First-principles data

When an In atom (bonded to 6 O; to 7 O without the defect; 3.91 Å from the defect) at an O vacancy (charge +2; the missing O was bonded to 2 In and 1 Ga; nearest metals In at 2.0 Å, In at 2.1 Å, Ga at 2.4 Å, In at 2.9 Å and Ga at 3.4 Å) in amorphous In-Ga oxide (In:Ga = 2:1) is calculated with LAK on r²SCAN geometries (remark: such values missed their lab check, which had only other elements; a learned potential made the glass; includes a lasting rearrangement of the glass), the C_Q(¹¹⁵In) is 88 MHz.
We ran LAK on r²SCAN geometries on an In atom (neighbours O at 2.16, 2.18, 2.21, 2.29, 2.39 and 2.60 Å; H at 1.84 Å; nearest metal In at 3.28 Å; 1.84 Å from the defect) at interstitial H (charge -1; as H on metal; nearest metals In at 1.8 Å, In at 2.1 Å, In at 2.3 Å, In at 2.8 Å and In at 3.5 Å) in amorphous In-Ga oxide (In:Ga = 3:1) (remark: such values missed their lab check, which had only other elements; a learned potential made the glass; usually not the lowest form at this charge; the sign means little, as η is near 1) and found that its C_Q(¹¹⁵In) is 227 MHz and its asymmetry parameter η of the electric field gradient tensor is 0.91.
We ran r²SCAN on an In atom (bonded to 6 O at 2.12 to 2.34 Å) in amorphous In-Zn-O with In:Zn = 2:1 (sample 7, generated by quenching, no defect introduced) (remark: such values missed their lab check, which had only other elements; a learned potential made the glass) and found that its C_Q(¹¹⁵In) is 176 MHz and its asymmetry parameter η of the electric field gradient tensor is 0.55.
When an In atom (bonded to 5 O; 3.67 Å from the defect) at interstitial H (charge -1; as H on metal; nearest metals Zn at 1.8 Å, In at 2.0 Å, In at 3.3 Å, In at 3.3 Å and In at 3.4 Å) in amorphous In-Zn-O with In:Zn = 5:1 is calculated with LAK on r²SCAN geometries (remark: such values missed their lab check, which had only other elements; a learned potential made the glass; usually not the lowest form at this charge), the C_Q(¹¹⁵In) is 307 MHz.
We ran r²SCAN on an In atom (bonded to 6 O at 2.11 to 2.32 Å) in In2O3 with an amorphous structure (sample 7, generated by quenching, no defect introduced) (remark: such values missed their lab check, which had only other elements; a learned potential made the glass; the sign means little, as η is near 1) and found that its C_Q(¹¹⁵In) is -195 MHz and its asymmetry parameter η of the electric field gradient tensor is 0.96.
When an In atom (bonded to 6 O; 3.77 Å from the defect) at interstitial H (charge +1; as a hydroxyl; nearest metals Ga at 2.4 Å, In at 2.6 Å, Ga at 2.7 Å, Ga at 2.7 Å and In at 3.2 Å) in amorphous In-Ga-Zn-O (In:Ga:Zn = 3:2:1) is calculated with LAK on r²SCAN geometries (remark: such values missed their lab check, which had only other elements; a learned potential made the glass), the C_Q(¹¹⁵In) is -259 MHz.
We ran LAK on r²SCAN geometries on an In atom (bonded to 5 O; 3.87 Å from the defect) at an O vacancy (charge +2; the missing O was bonded to 2 In and 1 Zn; nearest metals In at 2.4 Å, Zn at 2.5 Å, In at 2.6 Å, In at 3.3 Å and In at 3.6 Å) in amorphous In-Ga-Zn-O (In:Ga:Zn = 10:1:1) (remark: such values missed their lab check, which had only other elements; a learned potential made the glass; the structure isn't a minimum in HSE06; includes a lasting rearrangement of the glass) and found that its C_Q(¹¹⁵In) is 272 MHz.
We ran LAK on r²SCAN geometries on an In atom (bonded to 5 O; 3.64 Å from the defect) at an O vacancy holding one H (charge -1; as H on metal; the missing O was bonded to 2 In and 2 Ga; nearest metals Ga at 1.8 Å, In at 2.4 Å, Ga at 2.5 Å, In at 3.1 Å and In at 3.3 Å) in amorphous In-Ga-Zn oxide (In:Ga:Zn = 2:3:1) (remark: such values missed their lab check, which had only other elements; a learned potential made the glass; it may ionize in a larger cell; metals trap two of the electrons, and in HSE06 such forms are almost never as stable as charge +1) and found that its C_Q(¹¹⁵In) is 197 MHz.
When an In atom (bonded to 4 O; to 5 O without the defect; 2.07 Å from the defect) at an O vacancy with one H 3.2 Å away (charge -1; as H on metal; the missing O was bonded to 2 In, 1 Ga and 1 Zn; the metals nearest to the vacant site are Ga at 1.5 Å, In at 1.9 Å, In at 2.1 Å, Ga at 3.7 Å and In at 3.8 Å) in amorphous In-Ga-Zn-O (In:Ga:Zn = 4:1:1) is calculated with LAK on r²SCAN geometries (remark: such values missed their lab check, which had only other elements; a learned potential made the glass; it may ionize in a larger cell; metals trap two of the electrons, and in HSE06 such forms are almost never as stable as charge +1; includes a lasting rearrangement of the glass; the sign means little, as η is near 1), the C_Q(¹¹⁵In) is 336 MHz.
We ran HSE06 on r²SCAN geometries on an In atom (with a share of the trapped electrons; neighbours O at 2.18, 2.19, 2.29 and 2.58 Å; nearest metal Zn at 2.72 Å; 2.22 Å from the defect) at an O vacancy holding one H (charge -1; as H on metal; the missing O was bonded to 2 In and 2 Zn; nearest metals Zn at 1.9 Å, In at 2.2 Å, In at 2.3 Å, Zn at 2.3 Å and Zn at 3.0 Å) in amorphous In-Ga-Zn-O (In:Ga:Zn = 3:1:1) (remark: such values missed their lab check, which had only other elements; a learned potential made the glass; it may ionize in a larger cell; metals trap two of the electrons, and in HSE06 such forms are almost never as stable as charge +1; the sign means little, as η is near 1) and found that its C_Q(¹¹⁵In) is -343 MHz and its asymmetry parameter η of the electric field gradient tensor is 0.88.
We ran r²SCAN on an In atom (bonded to 5 O; 2.45 Å from the defect) at an O vacancy (charge +2; the missing O was bonded to 3 In and 1 Zn; nearest metals In at 2.2 Å, Zn at 2.2 Å, In at 2.5 Å, In at 2.5 Å and Zn at 3.2 Å) in amorphous In-Zn-O with In:Zn = 1:2 (remark: such values missed their lab check, which had only other elements; a learned potential made the glass; includes a lasting rearrangement of the glass; the sign means little, as η is near 1) and found that its C_Q(¹¹⁵In) is 258 MHz and its asymmetry parameter η of the electric field gradient tensor is 0.91.
When an In atom (bonded to 6 O; 3.68 Å from the defect) at an O vacancy holding one H (charge +1; as H on metal; the missing O was bonded to 2 Ga and 1 Zn; nearest metals Ga at 1.9 Å, Ga at 1.9 Å, Zn at 2.3 Å, Zn at 3.6 Å and Zn at 3.7 Å) in amorphous In-Ga-Zn-O (In:Ga:Zn = 1:4:1) is calculated with LAK on r²SCAN geometries (remark: such values missed their lab check, which had only other elements; a learned potential made the glass), the C_Q(¹¹⁵In) is -94 MHz.
When an In atom (neighbours O at 2.12, 2.15, 2.19, 2.20 and 2.39 Å; H at 1.80 Å; nearest metal In at 3.27 Å; 1.8 Å from the defect) at interstitial H (charge -1; as H on metal; nearest metals In at 1.8 Å, In at 2.1 Å, In at 3.1 Å, Ga at 3.3 Å and Ga at 3.3 Å) in amorphous In-Ga-O with In:Ga = 1:1 is calculated with r²SCAN (remark: such values missed their lab check, which had only other elements; a learned potential made the glass; usually not the lowest form at this charge; includes a lasting rearrangement of the glass), the C_Q(¹¹⁵In) is 273 MHz and the asymmetry parameter η of the electric field gradient tensor is 0.75.
When an In atom (bonded to 5 O; 2.91 Å from the defect) at interstitial H (charge +1; as a hydroxyl; nearest metals Ga at 2.5 Å, In at 2.5 Å, Ga at 2.8 Å, Zn at 2.9 Å and In at 2.9 Å) in amorphous In-Ga-Zn oxide (In:Ga:Zn = 2:1:3) is calculated with LAK on r²SCAN geometries (remark: such values missed their lab check, which had only other elements; a learned potential made the glass; the sign means little, as η is near 1), the C_Q(¹¹⁵In) is 278 MHz.
When an In atom (bonded to 6 O at 2.13 to 2.26 Å) in amorphous In-Zn-O with In:Zn = 1:3 (sample 5, generated by quenching, no defect introduced) is calculated with HSE06 on r²SCAN geometries (remark: such values missed their lab check, which had only other elements; a learned potential made the glass), the C_Q(¹¹⁵In) is -162 MHz.
When an In atom (bonded to 4 O and 1 H; to 5 O without the defect; 2.12 Å from the defect) at an O vacancy holding one H (charge +1; as H on metal; the missing O was bonded to 2 In and 1 Ga; nearest metals Ga at 1.7 Å, In at 2.2 Å, In at 2.3 Å, Ga at 3.0 Å and Zn at 3.1 Å) in low-density amorphous structure of InGaZnO4 at 4.75 grams per cubic centimetre is calculated with HSE06 on r²SCAN geometries (remark: such values missed their lab check, which had only other elements; a learned potential made the glass), the C_Q(¹¹⁵In) is 248 MHz.
We ran r²SCAN on an In atom (bonded to 6 O; 3.17 Å from the defect) at an O vacancy holding two H (charge +2; as one H on metal and a hydroxyl; the missing O was bonded to 2 In and 1 Zn; nearest metals In at 1.8 Å, Zn at 2.5 Å, Zn at 2.7 Å, In at 2.8 Å and Zn at 3.2 Å) in amorphous In-Ga-Zn-O (In:Ga:Zn = 2:1:2) (remark: such values missed their lab check, which had only other elements; a learned potential made the glass; the structure isn't a minimum in HSE06; includes a lasting rearrangement of the glass) and found that its C_Q(¹¹⁵In) is -261 MHz and its asymmetry parameter η of the electric field gradient tensor is 0.34.
We ran LAK on r²SCAN geometries on an In atom (bonded to 6 O; 3.93 Å from the defect) (the lower in coupling of 2 such) at an O vacancy with one H 2.8 Å away (charge -1; as H on metal; the missing O was bonded to 2 In, 1 Ga and 1 Zn; the metals nearest to the vacant site are In at 1.5 Å, In at 2.1 Å, Zn at 2.2 Å, Ga at 2.2 Å and Ga at 3.4 Å) in amorphous In-Ga-Zn-O (In:Ga:Zn = 3:1:2) (remark: such values missed their lab check, which had only other elements; a learned potential made the glass; metals trap two of the electrons, and in HSE06 such forms are almost never as stable as charge +1) and found that its C_Q(¹¹⁵In) is 235 MHz.
When an In atom (bonded to 5 O; 3.48 Å from the defect) at interstitial H (charge -1; as H on metal; nearest metals Ga at 1.6 Å, Ga at 1.8 Å, Ga at 2.9 Å, Ga at 3.1 Å and In at 3.2 Å) in amorphous In-Ga-O with In:Ga = 1:2 is calculated with LAK on r²SCAN geometries (remark: such values missed their lab check, which had only other elements; a learned potential made the glass; usually not the lowest form at this charge; includes a lasting rearrangement of the glass), the C_Q(¹¹⁵In) is 61 MHz.
We ran r²SCAN on an In atom (with a share of the trapped electrons; neighbours O at 2.11, 2.18, 2.24, 2.33 and 2.38 Å; nearest metal Ga at 2.65 Å; 1.95 Å from the defect) at an O vacancy with one H 2.9 Å away (charge -1; as H on metal; the missing O was bonded to 2 In, 1 Ga and 1 Zn; the metals nearest to the vacant site are Ga at 1.6 Å, In at 1.9 Å, Zn at 2.3 Å, In at 2.3 Å and Zn at 3.0 Å) in amorphous In-Ga-Zn-O (In:Ga:Zn = 2:1:1) (remark: such values missed their lab check, which had only other elements; a learned potential made the glass; it may ionize in a larger cell; metals trap two of the electrons, and in HSE06 such forms are almost never as stable as charge +1) and found that its C_Q(¹¹⁵In) is -166 MHz and its asymmetry parameter η of the electric field gradient tensor is 0.52.
We ran HSE06 on r²SCAN geometries on an In atom (bonded to 5 O; 3.17 Å from the defect) at an O vacancy with one H 2.1 Å away (charge -1; as H on metal; the missing O was bonded to 2 Ga and 1 Zn; the metals nearest to the vacant site are Ga at 1.4 Å, Ga at 1.4 Å, Zn at 2.1 Å, In at 3.1 Å and Zn at 3.1 Å) in amorphous In-Ga-Zn oxide (In:Ga:Zn = 1:1:2) (remark: such values missed their lab check, which had only other elements; a learned potential made the glass; metals trap two of the electrons, and in HSE06 such forms are almost never as stable as charge +1; the sign means little, as η is near 1) and found that its C_Q(¹¹⁵In) is -207 MHz.
We ran LAK on r²SCAN geometries on an In atom (bonded to 5 O; to 6 O without the defect; 2.03 Å from the defect) at an O vacancy (charge 0; the missing O was bonded to 3 In and 1 Zn; nearest metals Zn at 1.6 Å, In at 2.0 Å, In at 2.0 Å, In at 2.9 Å and In at 3.1 Å) in amorphous In-Zn-O with In:Zn = 1:1 (remark: such values missed their lab check, which had only other elements; a learned potential made the glass; the sign means little, as η is near 1) and found that its C_Q(¹¹⁵In) is -125 MHz.
When an In atom (bonded to 6 O at 2.14 to 2.32 Å) in amorphous In-Ga-Zn-O (In:Ga:Zn = 5:1:6) (sample 5, generated by quenching, no defect introduced) is calculated with r²SCAN (remark: such values missed their lab check, which had only other elements; a learned potential made the glass), the C_Q(¹¹⁵In) is 162 MHz and the asymmetry parameter η of the electric field gradient tensor is 0.68.